DFT results

r2SCAN+rVV10 predicts that H-covered InP(110) at a coverage of 10.9 H atoms/nm², starting from the clean surface (1.47 nm² cell) (remark: a rebuilt layer, which a real surface needn't reach; from a provisional projection) has an average ICOHP of the intact In–P back bonds before surface modification (lifted surface In bonded to 2 added H) of -5.07 eV and a mean post-modification ICOHP of the unbroken back bonds to phosphorus for a lifted surface indium atom bonded to 2 of the added hydrogen atoms of -3.79 eV.